Computed values

When Ca2NiPtZn (space group Imm2, orthorhombic) is calculated with r2SCAN, the elastic tensor component C11 is 134 GPa, the elastic tensor component C12 is 43.5 GPa, the elastic tensor component C13 is 77.2 GPa, the elastic tensor component C22 is 108 GPa, the elastic tensor component C23 is 44.0 GPa and the elastic tensor component C33 is 134 GPa. We ran r2SCAN on Ti3Ta3Si4 (space group Amm2) and found that its elastic tensor component C44 is 137 GPa, its elastic tensor component C55 is 137 GPa and its elastic tensor component C66 is 137 GPa. We ran r2SCAN+U on Ti2TaO6 (space group P42nm) and found that its elastic tensor component C11 is 303 GPa, its elastic tensor component C12 is 202 GPa, its elastic tensor component C13 is 162 GPa, its elastic tensor component C33 is 411 GPa, its elastic tensor component C44 is 103 GPa and its elastic tensor component C66 is 221 GPa. We ran r2SCAN on Sm2MgGe2 (space group P4/mbm, tetragonal) and found that its elastic tensor component C11 is 123 GPa, its elastic tensor component C12 is 43.2 GPa, its elastic tensor component C13 is 51.7 GPa, its elastic tensor component C33 is 135 GPa, its elastic tensor component C44 is 77.4 GPa and its elastic tensor component C66 is 66.2 GPa. We ran r2SCAN on Y2Co2In2C (space group C2/m, monoclinic) and found that its elastic tensor component C44 is 65.7 GPa, its elastic tensor component C55 is 41.6 GPa, its elastic tensor component C66 is 37.5 GPa, its elastic tensor component C15 is 3.3 GPa, its elastic tensor component C25 is 6.7 GPa and its elastic tensor component C35 is -2.1 GPa. We ran r2SCAN on AgGe2O2(AsO4) (space group C2/c, monoclinic) and found that its elastic tensor component C46 is 2.9 GPa. When Ba2PtSn3 (space group Pmm2, orthorhombic) is calculated with r2SCAN, the elastic tensor component C11 is 75.1 GPa, the elastic tensor component C12 is 18.9 GPa, the elastic tensor component C13 is 54.3 GPa, the elastic tensor component C22 is 58.8 GPa, the elastic tensor component C23 is 16.7 GPa and the elastic tensor component C33 is 98.0 GPa. We ran r2SCAN on MgPt3O6 (space group Cmmm) and found that its elastic tensor component C11 is 352 GPa, its elastic tensor component C12 is 153 GPa, its elastic tensor component C13 is 128 GPa, its elastic tensor component C22 is 357 GPa, its elastic tensor component C23 is 139 GPa and its elastic tensor component C33 is 357 GPa. When SrPt2In2 (space group C2/m, monoclinic) is calculated with r2SCAN, the elastic tensor component C44 is 34.9 GPa, the elastic tensor component C55 is 29.0 GPa, the elastic tensor component C66 is 22.7 GPa, the elastic tensor component C15 is -7.3 GPa, the elastic tensor component C25 is -1.7 GPa and the elastic tensor component C35 is -22.2 GPa. We ran r2SCAN on CuCrZrS4 (space group P2/m, monoclinic) and found that its elastic tensor component C44 is 52.1 GPa, its elastic tensor component C55 is 31.0 GPa, its elastic tensor component C66 is 15.2 GPa, its elastic tensor component C15 is 16.6 GPa, its elastic tensor component C25 is 13.7 GPa and its elastic tensor component C35 is -1.3 GPa. When LiMnO(AsO4) (space group P-1) is calculated with r2SCAN+U, the elastic tensor component C45 is 8.9 GPa, the elastic tensor component C46 is -3.7 GPa and the elastic tensor component C56 is 9.6 GPa. When Ba2SrSb2 (space group P2_1/c, monoclinic) is calculated with r2SCAN+rVV10, the elastic tensor component C44 is 9.8 GPa, the elastic tensor component C55 is 7.1 GPa, the elastic tensor component C66 is 4.7 GPa, the elastic tensor component C15 is 0.5 GPa, the elastic tensor component C25 is -1.4 GPa and the elastic tensor component C35 is 0.3 GPa.